Computed values

A surface Al atom (bonded to 5 O; 1.4 Å below the adsorbate-free surface's top heavy atom) beside intact adsorbed MoF6 on hydroxylated α-Al₂O₃(0001) surface with 15.3 bridging OH groups per nm² (at a coverage of 0.73/nm²) was studied in r²SCAN ΔSCF on r²SCAN+rVV10 geometries (remark: its lab check passed, but had no case like this; its calibration, in a metal, may not carry over; a bond of the surface opens), where its core-level Al 2p3/2 binding energy (from the vacuum level of the adsorbate-free surface, calibrated to one measured line) equals 77.99 eV.